Compound, Symmetry, Case, Functional, Result, experimental value
ZrNb2C2, Immm, -, MACE-MPA-0 (machine-learned potential), bulk modulus 207 GPa, -
trigonal Be5MgS2Te4, P3m1, -, PBEsol, calculated smallest direct gap 0.885 eV, -
tetragonal CuAlS2 (copper aluminum disulfide), P-4m2, -, M11, calculated smallest direct gap 7.922 eV, "CuAlS2 (chalcopyrite, I-42d): band gap 3.49 eV (300 K, direct, electroreflectance)"
hexagonal KO (potassium peroxide), P-62m, -, HSE12, calculated band gap 4.62 eV, -
tetragonal BaN2Ti, P4/nmm, -, PBEsol, lowest optical phonon at the zone centre (negative if imaginary) 81.05 cm⁻¹, -
tetragonal Au2LaZn2, I4/mmm, "+1.5% [001] uniaxial strain, lateral dimensions fixed", vdW-DF-cx, density of states within about 0.2 eV of the Fermi level 0.562 states/eV per atom, -
MgZnHgCl6, Cm, -, LDA+U, mean electron mass 0.46 m_e, -
Sn3PbSi2, Imm2, +3.6% biaxial strain in the (100) plane, r2SCAN, lowest optical phonon at the zone centre (negative if imaginary) 34.75 cm⁻¹, -